First-principles data

compound & symmetry & system & functional & remark & substitution energy [eV] \\
\hline
Ca$_3$SiO & Imma & Zr-for-Ca substitution (10-fold site), 1 out of 18 & DFT-r2SCAN & - & 1.78 \\
B4 MgSe & - & Rh-for-Mg substitution, 1 out of 24 & r2SCAN+rVV10 & doubtful: it includes the strain energy of another functional's geometry & 4.06 \\